Simulation summary

non-crystalline Ga-Zn oxide of metal composition Ga:Zn = 1:5, Zn atom (bonded to 4 O and 1 H; to 4 O without the defect; 1.78 Å from the defect) at interstitial H (charge -1; as H on metal; nearest metals Zn at 1.7 Å, Zn at 1.8 Å, Zn at 2.8 Å, Zn at 3.3 Å and Zn at 3.4 Å) / r2SCAN meta-GGA (remark: not checked against measurements; a learned potential made the glass; usually not the lowest form at this charge; without the cell's charged background, about 0.2 eV higher per unit of positive charge; with the core hole its sign may differ) / initial-state contribution to the Zn 1s binding energy shift from the average over Zn atoms in the defect-free film -0.02 eV / initial-state Zn 1s core-level shift (CLS) from the same atom's binding energy in the pristine structure -0.19 eV